Calculated properties

Calculations on TiSiP₂I₂ (Pm, monoclinic) (at 2 GPa) with DFT-r2SCAN yield an average DOS within approximately ±0.2 eV of the Fermi level of 0.263 states/eV per atom.